NbNiP [Pnma]; HSE; calculated band gap 0.00 eV
Ba<sub>2</sub>AgInTe<sub>3</sub> [Cmce]; r2SCAN+rVV10; energy of formation -1.21 eV per atom
SrTa<sub>2</sub>O<sub>6</sub> [P-31m]; r²SCAN; shear modulus 47 GPa; Young's modulus 123 GPa
ScNi4Ge [Cccm]; r²SCAN; volume 13.0 Å³ per atom
Y<sub>2</sub>Ti<sub>2</sub>Si<sub>2</sub>O<sub>11</sub> [P2<sub>1</sub>/c]; r²SCAN; energy of formation -3.35 eV per atom
Hf<sub>2</sub>Zr<sub>3</sub>Si<sub>3</sub> [P6<sub>3</sub>/mcm]; r²SCAN; density 7.85 g/cm³; cohesive energy 6.32 eV/atom; states at Fermi level 0.408 per eV per atom
La<sub>2</sub>SbTe [R-3m]; r2SCAN+rVV10; surface energy of the lowest termination of the easiest face 0.64 J/m²; work function of the lowest termination of the easiest face 3.01 eV
LiTaO2 [P63/mmc]; r²SCAN; energy of formation -2.59 eV per atom
MgMn<sub>4</sub>N<sub>5</sub> [P1]; r²SCAN (remark: the magnetic order is undecided); largest atomic moment 3.13 μB; magnetisation 0.52 T; size of the spin polarisation at Fermi level 100 %; lead of parallel spins over the best other order -134 meV per magnetic atom
Hf<sub>12</sub>PbGe<sub>4</sub>C<sub>6</sub>Bi [P-6]; r²SCAN; energy of formation -0.81 eV per atom
α-NaAlO<sub>2</sub> [R-3m]; r²SCAN; energy of formation -2.81 eV per atom [measured: NaAlO2 (Pna21): formation enthalpy = -273 kcal/mol, or -2.96 eV/atom (298 K)]
ThC [P6<sub>3</sub>/mmc]; GGA-PBEsol; density 11.00 g/cm³; energy above competing phases 140 meV/atom; states at Fermi level 0.63 per eV per atom [measured: ThC (Fm-3m): density = 10.7 g/cm³]
Zr2MnFeSi2 [Pmc21]; r²SCAN; mean energy of a set of vacancies 2.56 eV
LiNi<sub>2</sub>SbTe<sub>2</sub> [P6<sub>3</sub>/mmc]; r²SCAN; shear modulus 30 GPa; Young's modulus 76 GPa
wurtz-stannite Li<sub>2</sub>CdSnS<sub>4</sub>; r²SCAN; density 3.39 g/cm³; energy above competing phases -11 meV/atom; cohesive energy 3.43 eV/atom
Y<sub>3</sub>Hf<sub>3</sub>TiN<sub>8</sub> [R-3m]; r²SCAN; shear modulus 151 GPa; Young's modulus 365 GPa
Fe2Ag3B [P21/m]; r²SCAN; energy of formation 0.05 eV per atom
LaInO<sub>3</sub> [R-3], (11-20)-oriented surface; r²SCAN (remark: perhaps lowered by a distortion); surface energy 0.93 J/m²
perovskite LaVO<sub>3</sub> [Pnma], (21-1)-oriented surface; r²SCAN (remark: perhaps lowered by a distortion); surface energy 1.32 J/m²
NaAc2O2 [I4/mmm]; r2SCAN+rVV10; energy of formation -2.41 eV per atom
KAuO [I4/mmm], (110)-oriented surface; r²SCAN; surface energy 0.27 J/m²
CsTlMgSnO4 [R3]; r2SCAN+U, scaled to measurement; energy of Mn²⁺'s emission from r2SCAN+U 2.41 eV
ordered Mg<sub>0.5</sub>Cd<sub>0.5</sub>Te [P-4m2]; r2SCAN+rVV10; bulk modulus 40 GPa
La<sub>16</sub>CuNi<sub>7</sub>O<sub>32</sub> [P-1], element: O, face: (1 -1 0); r2SCAN+U; energy of a vacancy of O in a face 3.26 eV
ZnIn2S4 [I-4]; HSE; calculated band gap 2.66 eV [measured: ZnIn2S4 (layered): band gap = 2.96 eV (77 K, E perpendicular to c, reflectivity)]
Li<sub>19</sub>Ga<sub>8</sub>C<sub>48</sub> [P-3m1]; r2SCAN+rVV10; mean surface energy of the equilibrium shape 0.62 J/m²; share of the equilibrium shape on its main form of face 82 %; flatness of the equilibrium shape 8.49; elongation of the equilibrium shape 1; sphericity of the equilibrium shape 0.48
CuIrTe<sub>2</sub> [R3m]; optB86b-vdW; net moment 0.00 μB per atom
MgFeRh<sub>2</sub> [Fm-3m], (110)-oriented surface; r²SCAN; surface energy 1.95 J/m²
LiMnAl2 [P4/mmm]; r²SCAN; bulk modulus 53 GPa
TbNiZn [Pnma]; r²SCAN; shear modulus 29 GPa; Young's modulus 78 GPa
RbSrMg<sub>2</sub>Sn<sub>2</sub> [P4/nmm]; r2SCAN+rVV10; volume 32.2 Å³ per atom
Sr<sub>3</sub>Ge<sub>2</sub>As<sub>4</sub> [P-1]; GGA-PBEsol; net moment 0.00 μB per atom